{"formula": "RbMg4PAs2", "sg": "No. 123", "case": "lattice parameters set to CsMg4PAs2 values", "xc": "GGA-PBEsol", "mean distance to the nearest neighbour [Å]": 2.781, "mean distance from the Rb site to its 20 nearest neighbours [Å]": 4.125}
{"formula": "ordered Nb3In0.25Al0.75", "sg": "No. 47", "case": "[010] axis strained by +1.5%, remaining dimensions unchanged", "xc": "r²SCAN", "mean distance to the nearest neighbour [Å]": 2.622, "shortest distance from Nb to its first shell of neighbours [Å]": 2.486, "longest distance from Nb to its first shell of neighbours [Å]": 3.270}
{"formula": "BaPt2P", "sg": "No. 141", "case": "(110)-plane biaxial strain: +4.5%, cell clamped out of plane", "xc": "r²SCAN", "mean distance to the nearest neighbour [Å]": 2.685, "shortest distance from Ba to its first shell of neighbours [Å]": 3.554, "longest distance from Ba to its first shell of neighbours [Å]": 3.879}
{"formula": "MgRhCo2C", "sg": "No. 123", "case": "(001)-plane biaxial strain: +2.25%, cell clamped out of plane", "xc": "GGA-PBEsol", "mean distance to the nearest neighbour [Å]": 2.092, "shortest distance from C to its first shell of neighbours [Å]": 1.917, "longest distance from C to its first shell of neighbours [Å]": 2.001}
{"formula": "ordered Ta1.5Nb0.5Mo", "sg": "No. 139", "case": "(001)-plane biaxial strain: +1%, cell clamped out of plane", "xc": "r²SCAN", "mean distance to the nearest neighbour [Å]": 2.818, "shortest distance from Nb to its first shell of neighbours [Å]": 2.837, "longest distance from Nb to its first shell of neighbours [Å]": 2.845}
{"formula": "HfAl2F8", "sg": "C2/m", "case": "+2% biaxial strain in the (010) plane, other dimensions held", "xc": "HSE", "mean distance to the nearest neighbour [Å]": 1.929, "shortest distance from Hf to its first shell of neighbours [Å]": 2.004, "longest distance from Hf to its first shell of neighbours [Å]": 2.006}
{"formula": "SnGeS3", "case": "2D sheet, isotropic in-plane strain of +3%", "xc": "r²SCAN", "mean distance to the nearest neighbour [Å]": 2.295, "height between the outermost atoms [Å]": 6.988, "shortest distance from S to its first shell of neighbours [Å]": 2.199, "longest distance from S to its first shell of neighbours [Å]": 2.254}
{"formula": "Fe5Ga2Ge", "sg": "No. 139", "case": "lattice parameters set to Fe5Si2Ge values", "xc": "GGA-PBEsol", "mean distance to the nearest neighbour [Å]": 2.408, "mean distance from the Ga site to its 8 nearest neighbours [Å]": 2.408}
{"formula": "ordered LaTa0.5Nb0.5O4", "sg": "No. 3", "case": "strained +2.25% in shear between [100] and [010]", "xc": "HSE", "mean distance to the nearest neighbour [Å]": 1.993, "shortest distance from Nb to its first shell of neighbours [Å]": 1.838, "longest distance from Nb to its first shell of neighbours [Å]": 2.267}
{"formula": "ScGeBiTe4", "case": "2D sheet, isotropic in-plane strain of +0.5%", "xc": "HSE", "mean distance to the nearest neighbour [Å]": 2.957, "height between the outermost atoms [Å]": 10.58, "shortest distance from Te to its first shell of neighbours [Å]": 2.854, "longest distance from Te to its first shell of neighbours [Å]": 3.257}
{"formula": "CdSn5O6", "case": "sheet, +1.6% biaxial strain in its plane", "xc": "r²SCAN", "mean distance to the nearest neighbour [Å]": 2.169, "height between the outermost atoms [Å]": 2.328, "shortest distance from Cd to its first shell of neighbours [Å]": 2.191, "longest distance from Cd to its first shell of neighbours [Å]": 2.215}
{"formula": "Ti3GeN2", "sg": "No. 194", "case": "(11-20)-plane biaxial strain: -2.25%, cell clamped out of plane", "xc": "r²SCAN", "mean distance to the nearest neighbour [Å]": 2.161, "shortest distance from Ge to its first shell of neighbours [Å]": 2.633, "longest distance from Ge to its first shell of neighbours [Å]": 3.004}